Simulation summary

ωB97M-V//r2SCAN+rVV10 predicts that an inhibitor layer of (dimethylamino)trimethylsilane (bound by SiMe3(NMe2) + H* → SiC3H9* + C2H7N) on hydroxylated monoclinic HfO2(-111), with 2.3 terminal OH and 2.3 bridging OH per nm² (1.31 nm² cell) (remark: r2SCAN+rVV10 missed its lab check on layers' densities and losses) has an incremental reaction energy per molecule from 0 to 0.8 molecules per nm² of -1.12 eV.
rev-vdW-DF2//r2SCAN+rVV10 predicts that an inhibitor layer of butanethiol (bound by BuSH → C4H9S* + ½ H2) on Ru(0001) surface covered by a quarter monolayer of oxygen on hcp sites in a (2×2) pattern (surface cell area 1.76 nm²) (remark: r2SCAN+rVV10 missed its lab check on layers' densities and losses) has an incremental reaction energy per molecule from 0 to 0.6 molecules per nm² of -1.95 eV.
HSE06-D3(BJ)//r2SCAN+rVV10 gives an inhibitor layer of bis(dimethylamino)dimethylsilane (bound by SiMe2(NMe2)2 + H* → SiC4H12N* + C2H7N) on amorphous MoO3 with 4.1 × 10¹⁴ OH/cm² (model of Mo native oxide) (surface cell area 1.46 nm²) (remark: r2SCAN+rVV10 missed its lab check on layers' densities and losses; one patch of a glass that a learned potential made; this layer may not form) an incremental reaction energy per molecule from 0 to 0.7 molecules per nm² of -1.30 eV.
optB88-vdW//r2SCAN+rVV10 predicts that an inhibitor layer of (dimethylamino)trimethylsilane (bound by SiMe3(NMe2) → SiC5H14N* + ½ H2) on clean c-TaN(100), distorted (surface cell area 1.54 nm²) (remark: r2SCAN+rVV10 missed its lab check on layers' densities and losses; its electronic state is in doubt) has an incremental reaction energy per molecule from 0 to 0.6 molecules per nm² of -1.85 eV.
rev-vdW-DF2//r2SCAN+rVV10 gives an inhibitor layer of 1-hexene (bound by BuCHCH2 → C6H11* + ½ H2) on bare TiN(100) surface (surface cell area 1.78 nm²) (remark: r2SCAN+rVV10 missed its lab check on layers' densities and losses; this layer may not form) an incremental reaction energy per molecule from 0 to 0.6 molecules per nm² of -0.48 eV.
rev-vdW-DF2//r2SCAN+rVV10 gives an inhibitor layer of (dimethylamino)trimethylsilane (bound by SiMe3(NMe2) → SiC5H14N* + ½ H2) on clean rhodium (111) surface (surface cell area 0.99 nm²) (remark: r2SCAN+rVV10 missed its lab check on layers' densities and losses; its electronic state is in doubt) an incremental reaction energy per molecule from 0 to 1 molecules per nm² of -0.99 eV.
RPBE//r2SCAN+rVV10 predicts that an inhibitor layer of (dimethylamino)trimethylsilane (bound by SiMe3(NMe2) → SiC5H14N* + ½ H2) on clean iridium (111) surface (surface cell area 1.59 nm²) (remark: r2SCAN+rVV10 missed its lab check on layers' densities and losses) has an incremental reaction energy per molecule from 0 to 0.6 molecules per nm² of 0.87 eV.
ωB97M-V//r2SCAN+rVV10 gives an inhibitor layer of (dimethylamino)trimethylsilane (bound by SiMe3(NMe2) + H* → SiC3H9* + C2H7N) on Si0.5Ge0.5(100) surface with each dimer's Si bearing OH and its Ge bearing H, on alternate sides of the dimer row (surface cell area 1.22 nm²) (remark: r2SCAN+rVV10 missed its lab check on layers' densities and losses) an incremental reaction energy per molecule from 0 to 0.8 molecules per nm² of -1.12 eV.
optB88-vdW//r2SCAN+rVV10 gives an inhibitor layer of pinacolborane (bound by HBpin → BC6H12O2* + ½ H2) on clean molybdenum (110) surface (surface cell area 1.54 nm²) (remark: r2SCAN+rVV10 missed its lab check on layers' densities and losses) an incremental reaction energy per molecule from 0 to 0.7 molecules per nm² of -1.34 eV.
optB88-vdW//r2SCAN+rVV10 gives an inhibitor layer of (dimethylamino)dimethyl(3,3,3-trifluoropropyl)silane (bound by SiMe2(C2H4CF3)(NMe2) → SiC6H13NF3* + CH3*) on clean tungsten (110) surface (surface cell area 1.48 nm²) (remark: r2SCAN+rVV10 missed its lab check on layers' densities and losses; this form may be reached only by further steps) an incremental reaction energy per molecule from 0 to 0.7 molecules per nm² of -2.53 eV.
ωB97M-V//r2SCAN+rVV10 predicts that an inhibitor layer of butanethiol (bound by BuSH + OH* → C4H9S* + H2O) on GaN(0001) with three OH and one H2O per four surface Ga atoms (surface cell area 1.05 nm²) (remark: r2SCAN+rVV10 missed its lab check on layers' densities and losses; the slab has a lower form; this layer may not form) has an incremental reaction energy per molecule from 0 to 1 molecules per nm² of -0.27 eV.
RPBE//r2SCAN+rVV10 predicts that an inhibitor layer of aniline (bound by aniline → C6H6N* + H*) on clean CoSi2(111) terminated by a Si-Co-Si trilayer (surface cell area 1.10 nm²) (remark: r2SCAN+rVV10 missed its lab check on layers' densities and losses) has an incremental reaction energy per molecule from 0 to 0.9 molecules per nm² of -0.35 eV.
r2SCAN+rVV10 predicts that an inhibitor layer of bis(dimethylamino)dimethylsilane (bound by SiMe2(NMe2)2 + H* → SiC4H12N* + C2H7N) on wurtzite CoO(0001) with 5.7 bridging OH per nm² (a model of cobalt's native oxide) (1.40 nm² cell) (remark: this method missed its lab check on layers' densities and losses; this form may be reached only by further steps) has an incremental reaction energy per molecule from 0 to 0.7 molecules per nm² of -1.21 eV.
rev-vdW-DF2//r2SCAN+rVV10 gives an inhibitor layer of (3-aminopropyl)triethoxysilane (bound by APTES + H* → SiC7H18NO2* + C2H6O) on amorphous Al2O3 with 7.2 OH/nm² (surface cell area 1.11 nm²) (remark: r2SCAN+rVV10 missed its lab check on layers' densities and losses; one more molecule would fit; one patch of a glass that a learned potential made; the slab has a lower form) an incremental reaction energy per molecule from 0 to 0.9 molecules per nm² of -2.00 eV.
RPBE//r2SCAN+rVV10 gives an inhibitor layer of butylphosphonic acid (bound by BuPO3H2 + OH* → PC4H10O3* + H2O) on disordered RuO2 layer on Ru(0001), with 3.8 OH per nm² (a model of ruthenium's native oxide) (1.57 nm² cell) (remark: r2SCAN+rVV10 missed its lab check on layers' densities and losses; its electronic state is in doubt; one patch of a glass that a learned potential made; sensitive to the site) an incremental reaction energy per molecule from 0 to 0.6 molecules per nm² of -0.57 eV.
rev-vdW-DF2//r2SCAN+rVV10 gives an inhibitor layer of butanethiol (bound by BuSH → C4H9S* + ½ H2) on bare NiAl(110) surface (surface cell area 0.92 nm²) (remark: r2SCAN+rVV10 missed its lab check on layers' densities and losses) an incremental reaction energy per molecule from 0 to 1.1 molecules per nm² of -1.30 eV.